Computed values

Q: What does r²SCAN+rVV10 give for GeH4 adsorbed at the bare (10-10) facet of GaN (intact molecule, surface coverage 1.01 nm^-2) (remark: at best metastable, as a reacted form is lower in r2SCAN+rVV10)?
A: The shortest H(adsorbate)-Ga(surface) bond length is 1.94 Å and the largest change in Ge-H bond length on adsorption is 0.046 Å.